{"compound": "Li1 S2 Sb1", "space_group": "#43", "method": "r2SCAN+rVV10", "m*_DOS,e [m0]": 1.12, "effective electron mass mn* in the direction of lowest mass [m0]": 0.19, "maximum directional electron effective mass [m0]": 1.99, "energy of the next band above the CBM at the same k-point, relative to the CBM [eV]": 0.01, "DOS effective mass md* for holes [m0]": 0.26, "hole effective mass in the lightest direction [m0]": 0.11}
{"compound": "Ag1 Nb1 O3", "space_group": "#46", "method": "DFT-r2SCAN", "m*_DOS,e [m0]": 0.81, "effective electron mass mn* in the direction of lowest mass [m0]": 0.56, "maximum directional electron effective mass [m0]": 1.07, "energy of the next band above the CBM at the same k-point, relative to the CBM [eV]": 0.37, "DOS effective mass md* for holes [m0]": 11.38, "hole effective mass in the lightest direction [m0]": 3.78}
{"compound": "Li6 Mo1 N4", "space_group": "#137", "method": "DFT-r2SCAN", "m*_DOS,e [m0]": 3.19, "effective electron mass mn* in the direction of lowest mass [m0]": 1.82, "maximum directional electron effective mass [m0]": 2.89, "energy of the next band above the CBM at the same k-point, relative to the CBM [eV]": 0.43, "DOS effective mass md* for holes [m0]": 2.37, "hole effective mass in the lightest direction [m0]": 1.22}
{"compound": "Pb2 S3 Sr1", "space_group": "#164", "method": "DFT-r2SCAN", "m*_DOS,e [m0]": 0.31, "effective electron mass mn* in the direction of lowest mass [m0]": 0.23, "maximum directional electron effective mass [m0]": 0.71, "energy of the next band above the CBM at the same k-point, relative to the CBM [eV]": 1.45, "DOS effective mass md* for holes [m0]": 0.34, "hole effective mass in the lightest direction [m0]": 0.31}
{"compound": "Fe1 Hf1 Te1", "space_group": "#216", "method": "r2SCAN+rVV10", "m*_DOS,e [m0]": 3.69, "effective electron mass mn* in the direction of lowest mass [m0]": 0.74, "maximum directional electron effective mass [m0]": 0.74, "energy of the next band above the CBM at the same k-point, relative to the CBM [eV]": 1.07, "DOS effective mass md* for holes [m0]": 4.29, "hole effective mass in the lightest direction [m0]": 1.10}
{"compound": "Br1 I2 Lu1", "space_group": "#5", "method": "r2SCAN+rVV10", "m*_DOS,e [m0]": 0.90, "effective electron mass mn* in the direction of lowest mass [m0]": 0.56, "maximum directional electron effective mass [m0]": 2.08, "energy of the next band above the CBM at the same k-point, relative to the CBM [eV]": 0.59, "DOS effective mass md* for holes [m0]": 1.62, "hole effective mass in the lightest direction [m0]": 0.61}
{"compound": "Br2 Se2 Zn3", "space_group": "#115", "method": "r2SCAN+rVV10", "m*_DOS,e [m0]": 0.21, "effective electron mass mn* in the direction of lowest mass [m0]": 0.20, "maximum directional electron effective mass [m0]": 0.24, "energy of the next band above the CBM at the same k-point, relative to the CBM [eV]": 1.42, "DOS effective mass md* for holes [m0]": 2.52, "hole effective mass in the lightest direction [m0]": 0.72}
{"compound": "AuCrS2", "space_group": "R-3m", "method": "r2SCAN+rVV10", "m*_DOS,e [m0]": 2.08, "effective electron mass mn* in the direction of lowest mass [m0]": 0.53, "maximum directional electron effective mass [m0]": 0.72, "energy of the next band above the CBM at the same k-point, relative to the CBM [eV]": 0.80, "DOS effective mass md* for holes [m0]": 1.10, "hole effective mass in the lightest direction [m0]": 0.48}
{"compound": "8H-ZnS", "space_group": "P63mc", "method": "DFT-r2SCAN", "m*_DOS,e [m0]": 0.20, "effective electron mass mn* in the direction of lowest mass [m0]": 0.20, "maximum directional electron effective mass [m0]": 0.21, "energy of the next band above the CBM at the same k-point, relative to the CBM [eV]": 0.77, "DOS effective mass md* for holes [m0]": 1.88, "hole effective mass in the lightest direction [m0]": 1.06, "measured": "ZnS (hexagonal (C6v)): electron mass 0.28 m_e (single crystal); ZnS (phase not stated): hole mass 0.57 m_e (average weighted mass)"}
{"compound": "Al1 Se2 Tl1", "space_group": "#140", "method": "r2SCAN+rVV10", "m*_DOS,e [m0]": 0.306, "effective electron mass mn* in the direction of lowest mass [m0]": 0.178, "maximum directional electron effective mass [m0]": 0.421, "energy of the next band above the CBM at the same k-point, relative to the CBM [eV]": 3.08, "DOS effective mass md* for holes [m0]": 1.281, "hole effective mass in the lightest direction [m0]": 0.401}
{"compound": "Bi1 Cl1 I2", "space_group": "#71", "method": "r2SCAN+D4", "m*_DOS,e [m0]": 1.32, "smallest vertical gap to the next band up among states near the conduction band edge [eV]": 1.68, "effective electron mass mn* in the direction of lowest mass [m0]": 0.09, "maximum directional electron effective mass [m0]": 42.51, "energy of the next band above the CBM at the same k-point, relative to the CBM [eV]": 1.90, "DOS effective mass md* for holes [m0]": 3.13}
{"compound": "B1 P1 S4", "space_group": "#23", "method": "DFT-r2SCAN", "m*_DOS,e [m0]": 1.81, "effective electron mass mn* in the direction of lowest mass [m0]": 1.16, "maximum directional electron effective mass [m0]": 1.21, "energy of the next band above the CBM at the same k-point, relative to the CBM [eV]": 1.04, "DOS effective mass md* for holes [m0]": 4.08, "hole effective mass in the lightest direction [m0]": 0.89}
{"compound": "perovskite YGaO3", "method": "DFT-r2SCAN", "m*_DOS,e [m0]": 0.48, "effective electron mass mn* in the direction of lowest mass [m0]": 0.42, "maximum directional electron effective mass [m0]": 0.53, "energy of the next band above the CBM at the same k-point, relative to the CBM [eV]": 1.83, "DOS effective mass md* for holes [m0]": 4.81, "hole effective mass in the lightest direction [m0]": 2.35}
{"compound": "CaGeI4", "space_group": "Pmma", "method": "DFT-r2SCAN", "m*_DOS,e [m0]": 1.26, "effective electron mass mn* in the direction of lowest mass [m0]": 0.07, "energy of the next band above the CBM at the same k-point, relative to the CBM [eV]": 2.11, "DOS effective mass md* for holes [m0]": 0.55, "hole effective mass in the lightest direction [m0]": 0.31, "mh* along the heaviest direction [m0]": 1.24}
{"compound": "GaPSeS3", "space_group": "P21/c", "method": "r2SCAN+rVV10", "m*_DOS,e [m0]": 1.93, "effective electron mass mn* in the direction of lowest mass [m0]": 0.75, "maximum directional electron effective mass [m0]": 2.06, "energy of the next band above the CBM at the same k-point, relative to the CBM [eV]": 0.21, "DOS effective mass md* for holes [m0]": 2.31, "hole effective mass in the lightest direction [m0]": 1.47}
{"compound": "layered perovskite Sr2TiO4", "method": "r2SCAN+rVV10", "m*_DOS,e [m0]": 1.93, "effective electron mass mn* in the direction of lowest mass [m0]": 0.45, "energy of the next band above the CBM at the same k-point, relative to the CBM [eV]": 0.85, "DOS effective mass md* for holes [m0]": 3.57, "hole effective mass in the lightest direction [m0]": 1.01, "mh* along the heaviest direction [m0]": 2.64}